Calculated properties

SevenNet-0 (machine-learned potential) gives ordered W0.5Mo0.5O3 (P4mm) (external pressure of 1.5 GPa) (remark: without LO-TO splitting) a highest zone-center phonon frequency of 932 cm-1.

LDA gives ScNi5 (P6/mmm) a net magnetic moment of 0.00 μB/atom.

rSCAN predicts that an isolated sheet of WTaSe4 (+2% in-plane uniaxial strain perpendicular to the shortest lattice vector) has a calculated band gap of 0.00 eV.

PBE gives Sr3Fe2Ni4P6 (Immm) a volume of 16.9 Å³/atom.